Q: What does r²SCAN give for a Ni dopant on an Al site (Ni$_{\mathrm{Al}}$) in ordered Ga$_{0.875}$Al$_{0.125}$As (space group F-43m, no. 216) (ordered phase of the alloy)?
A: The Bader charge on Ni for defect charge state q = 0 is 0.37 e, the Bader charge on Ni for defect charge state q = -1 is 0.34 e and the Bader charge on Ni for defect charge state q = -2 is 0.19 e.

Task: estimate the r²SCAN result for a Ni dopant on an Y site (Ni$_{\mathrm{Y}}$) in trigonal YOF.
Answer: Bader charge on Ni for defect charge state q = +2 1.48 e, Bader charge on Ni for defect charge state q = 0 1.49 e, Bader charge on Ni for defect charge state q = -1 1.28 e, Bader charge on Ni for defect charge state q = -2 0.70 e and Bader charge on Ni for defect charge state q = -3 0.16 e

Q: What does HSE06 give for Ni_W–H_ad complex in free-standing monolayer 2H-WSe$_2$ (remark: such sites, shapes and spins missed their lab check)?
A: The Bader (QTAIM) charge of the Ni atom, q = -2 is 0.39 e, the minimum H–Se distance for defect charge -2 is 1.49 Å, the vertical height of H above the outermost atomic layer of the monolayer, charge state -2 is 1.16 Å and the Bader (QTAIM) charge of the H atom, q = -2 is -0.13 e.

Q: What does r²SCAN give for a Ni dopant on a Ti site (Ni$_{\mathrm{Ti}}$) in rutile TiO$_2$ (space group P4$_2$/mnm, no. 136)?
A: The Bader charge on Ni for defect charge state q = +2 is 1.58 e.